First-principles data

r2SCAN+rVV10 run on amorphous SiO2 with 2.1 OSiMe3 and 2.1 OH per nm², O atom (in O4Ru; bonded to Ru, and to C of the surface) of reacted RuO4 (turned into CH3O4Ru (with CH3 from the slab, on Si)), coverage 0.69 per nm² (remark: one small patch, and a learned potential made the glass; the surface is metastable, as it has a lower form; other products may be lower) finished: bond length O-Ru = 1.87 Å, bond length O-C (to the surface) = 1.42 Å, height above the adsorbate-free surface's top heavy atom = -0.8 Å
r2SCAN+rVV10 run on (0001) face of ruthenium with 25% of its hcp hollows filled by oxygen in a 2×2 superstructure, surface O atom (bonded to Ru, and to Ti of the adsorbate; 0.8 Å above the adsorbate-free surface's top heavy atom) beside intact adsorbed TiCl4, coverage 0.99 per nm² (remark: partly dissociated, with a bond stretched by over 18%; at best metastable, as a reacted form is lower; a bond of the surface opens) finished: bond length O-Ru = 2.04 Å, bond length O-Ti (to the adsorbate) = 1.71 Å